First-principles data

According to r2SCAN, WSi₂ (C11b) (211) twin boundary with Ni on W sites (Γ = 1/0.85 atoms/nm²) (remark: not checked against measurements) has a segregation energy from a substitutional site in bulk WSi2 (negative if bound) (most stable site) of -0.87 eV.